| formula | symmetry | system | method | remark | result |
|---|---|---|---|---|---|
| diamond cubic silicon | - | neutral interstitial silicon (Si_i), 32-atom cell, from the pure elements | SCC-DFTB (tight binding) | - | defect formation enthalpy ΔHf 6.74 eV |
| GeS | - | Sb substituting for Ge in a sheet, 25% Sb | PBEsol | - | calculated ε(lowest unoccupied) − ε(highest occupied) 0.000 eV |
| CrMoN2 | Pmm2, #25 | neutral vacant chromium site (Va_Cr), 32-atom cell | WC | - | electronic density of states near the Fermi level (within about 0.4 eV) 0.529 states/eV per atom; DOS spin polarization near EF 3.34 %; total spin moment per cell 1.136 μ_B; largest local magnetic moment (spin contribution) 0.528 μ_B |
| BCo4Y | P6/mmm, #191 | lanthanum dopant on an yttrium site (La_Y) (20-fold site), 1 in 6 | PBEsol | - | a 4.942 Å; unit-cell parameter c 6.756 Å; average distance from the impurity site to the 20 nearest atoms 3.109 Å; volumetric strain based on volume per atom 0.791 % |
| Sn2CGe | Cm | B substituting for Sn (next to 1 C), 1 in 18 | r2SCAN | - | electronic density of states near the Fermi level (within about 0.4 eV) 0.094 states/eV per atom |
| HfSTe | - | vanadium dopant on a hafnium site in a sheet, under +2% of biaxial strain in its plane, 25% V | MS2 | doubtful | vacuum work function 5.50 eV |
| AlGaNP | P3m1, #156 | (11-20) slab, 5.2 Å film | WC | doubtful: it includes the strain energy of another functional's geometry | surface energy σ 0.78 J/m² |
| ordered In0.5Al0.5N | P3m1, #156 | tin dopant on an indium site (Sn_In) (site 3 of 3), 1 in 9 | MACE-MPA-0+D3(BJ) (machine-learned potential) | - | substitution energy E_sub -0.10 eV |
| alpha-titanium | P63/mmc, #194 | - | PBE | - | electronic density of states near the Fermi level (within about 0.2 eV) 1.092 states/eV per atom; avg. Fermi velocity vF 2.566 10⁵ m/s |
| Ga2GeSe | R3m, #160 | cadmium dopant on a gallium site (Cd_Ga) (next to 3 Ge and 1 Se), 1 in 32 | r²SCAN+rVV10 | - | electronic density of states near the Fermi level (within about 0.4 eV) 0.146 states/eV per atom |
| AlBN2 | P3m1 | - | HSE06 | - | calculated direct gap Eg,dir 6.428 eV |
| manganese bismuth (MnBi) | - | (10-10)-cut slab, about 11 Å thick, with P for the outermost Bi | PBE | - | electronic density of states near the Fermi level (within about 0.2 eV) 0.500 states/eV per atom; DOS spin polarization near EF -4.75 %; largest local magnetic moment (spin contribution) 3.619 μ_B |